At the PBEsol level, Co<sub>7</sub>Cu (Fm-3m, no. 225) (remark: without LO-TO splitting) shows a highest Γ-point phonon frequency of 297 cm-1. At the r2SCAN level, Nb<sub>4</sub>ZnSnC<sub>2</sub> (P-6m2, no. 187) shows a phonon contribution to the basal-plane electrical resistivity at 300 K of 41.08 μΩ·cm, a phonon-limited resistivity along the c axis at 300 K of 70.18 μΩ·cm, a λ of 0.645 and an electronic mean free path at T = 300 K of 3.388 nm.